Computed values

r2SCAN gives a neutral Ga vacancy defect in WNi6Ga (P4/mmm) (32-site supercell) a mean radial shift ⟨Δr⟩ of the defect's first neighbours (negative if inward) of -0.023 Å and a largest atomic shift in the host crystal of 0.033 Å. r2SCAN gives a neutral Al vacancy defect in ZnGa8Al2 (P4/mmm) (33-site supercell) a mean radial shift ⟨Δr⟩ of the defect's first neighbours (negative if inward) of -0.072 Å and a largest atomic shift in the host crystal of 0.108 Å. r2SCAN+D3(BJ) gives a neutral F vacancy defect in BSF (P21/m) (24-site supercell) a mean radial shift ⟨Δr⟩ of the defect's first neighbours (negative if inward) of 0.114 Å and a largest atomic shift in the host crystal of 0.115 Å. r2SCAN gives neutral antisite Ga on the Mg sublattice (12-fold site) in Mg4CuGa (C2/c) (24-site supercell) a mean radial shift ⟨Δr⟩ of the defect's first neighbours (negative if inward) of -0.043 Å and a largest atomic shift in the host crystal of 0.179 Å. r2SCAN gives a neutral N vacancy defect in Hf6CN2 (P-31m) (27-site supercell) a mean radial shift ⟨Δr⟩ of the defect's first neighbours (negative if inward) of 0.057 Å and a largest atomic shift in the host crystal of 0.058 Å. r2SCAN predicts that a neutral Cd vacancy defect (site 3 of 3) in Rh2Cd5 (Pbam) (28-site supercell) has a mean radial shift ⟨Δr⟩ of the defect's first neighbours (negative if inward) of -0.043 Å and a largest atomic shift in the host crystal of 0.241 Å. r2SCAN predicts that a neutral Nb vacancy defect in NbWMo2 (Fm-3m) (32-site supercell) has a mean radial shift ⟨Δr⟩ of the defect's first neighbours (negative if inward) of -0.047 Å and a largest atomic shift in the host crystal of 0.047 Å. r2SCAN gives a neutral Au vacancy defect (next to 10 Au and 2 Ca) in CaAu7 (Fm-3m) (32-site supercell) a mean radial shift ⟨Δr⟩ of the defect's first neighbours (negative if inward) of -0.074 Å and a largest atomic shift in the host crystal of 0.405 Å. r2SCAN predicts that a neutral Se vacancy defect (site 2 of 2) in ordered ScSe0.8S0.2 (Immm) (30-site supercell) has a mean radial shift ⟨Δr⟩ of the defect's first neighbours (negative if inward) of -0.037 Å and a largest atomic shift in the host crystal of 0.084 Å. r2SCAN predicts that a neutral As vacancy defect (site 1 of 2) in ordered AlAs0.8Sb0.2 (Imm2) (30-site supercell) has a mean radial shift ⟨Δr⟩ of the defect's first neighbours (negative if inward) of -0.234 Å and a largest atomic shift in the host crystal of 0.549 Å. r2SCAN predicts that a neutral Si vacancy defect (site 3 of 5) in ordered Si0.5Ge0.5 (Imm2) (32-site supercell) has a mean radial shift ⟨Δr⟩ of the defect's first neighbours (negative if inward) of -0.072 Å and a largest atomic shift in the host crystal of 0.176 Å. r2SCAN predicts that a neutral O vacancy defect (4-fold site) in Ca2BiSbO6 (R3) (40-site supercell) has a mean radial shift ⟨Δr⟩ of the defect's first neighbours (negative if inward) of -0.044 Å and a largest atomic shift in the host crystal of 0.259 Å. r2SCAN gives a neutral O vacancy defect (site 2 of 2) in NaZnSO4F (C2/c) (32-site supercell) a mean radial shift ⟨Δr⟩ of the defect's first neighbours (negative if inward) of -0.087 Å and a largest atomic shift in the host crystal of 0.377 Å. r2SCAN predicts that neutral antisite Sb on the Ga sublattice (site 4 of 5) in ordered GaP0.8Sb0.2 (Cm) (30-site supercell) has a mean radial shift ⟨Δr⟩ of the defect's first neighbours (negative if inward) of 0.230 Å and a largest atomic shift in the host crystal of 0.369 Å. r2SCAN predicts that neutral antisite Ag on the Ni sublattice (4-fold site) in AgNi5Te8 (I-4m2) (28-site supercell) has a mean radial shift ⟨Δr⟩ of the defect's first neighbours (negative if inward) of 0.190 Å and a largest atomic shift in the host crystal of 0.194 Å. r2SCAN predicts that a neutral Mo vacancy defect (site 1 of 2) in Mo2Ru3Co3 (P-6m2) (24-site supercell) has a mean radial shift ⟨Δr⟩ of the defect's first neighbours (negative if inward) of -0.041 Å and a largest atomic shift in the host crystal of 0.068 Å. PBEsol predicts that neutral antisite In on the Au sublattice (next to 5 Au, 4 In and 1 Sn) in Au6In2Sn (C2/m) (27-site supercell) has a mean radial shift ⟨Δr⟩ of the defect's first neighbours (negative if inward) of 0.045 Å and a largest atomic shift in the host crystal of 0.254 Å. r2SCAN gives a neutral Ta vacancy (site 3 of 4) in TiTa4NbC6 (P3m1) (48-atom cell) a mean radial shift ⟨Δr⟩ of the defect's first neighbours (negative if inward) of 0.046 Å and a largest atomic shift in the host crystal of 0.088 Å. r2SCAN predicts that a neutral Cd vacancy defect in Cd2HgZnTe4 (Pmm2) (32-site supercell) has a mean radial shift ⟨Δr⟩ of the defect's first neighbours (negative if inward) of -0.252 Å and a largest atomic shift in the host crystal of 0.297 Å. r2SCAN gives neutral antisite Al on the Sc sublattice (site 3 of 3) in Sc3InAl2N6 (Cm) (36-site supercell) a mean radial shift ⟨Δr⟩ of the defect's first neighbours (negative if inward) of -0.100 Å and a largest atomic shift in the host crystal of 0.138 Å. r2SCAN gives a neutral In vacancy defect (site 2 of 4) in In2AlAs2Sb (P1) (24-site supercell) a mean radial shift ⟨Δr⟩ of the defect's first neighbours (negative if inward) of -0.243 Å and a largest atomic shift in the host crystal of 0.597 Å. r2SCAN predicts that a neutral Sn-on-Ge antisite (site 9 of 13) in Sn2Ge13Si (P3m1) (48-atom cell) has a mean radial shift ⟨Δr⟩ of the defect's first neighbours (negative if inward) of 0.134 Å and a largest atomic shift in the host crystal of 0.136 Å. r2SCAN gives a neutral S-on-Te antisite (next to 3 Hg and 1 Zn) in HgZn2STe2 (P3m1) (24-atom cell) a mean radial shift ⟨Δr⟩ of the defect's first neighbours (negative if inward) of -0.195 Å and a largest atomic shift in the host crystal of 0.326 Å. r2SCAN gives neutral antisite Al on the Cu sublattice (next to 8 Pt and 4 Ru) in RuPt4Cu2Al (P4/mmm) (32-site supercell) a mean radial shift ⟨Δr⟩ of the defect's first neighbours (negative if inward) of 0.006 Å and a largest atomic shift in the host crystal of 0.008 Å.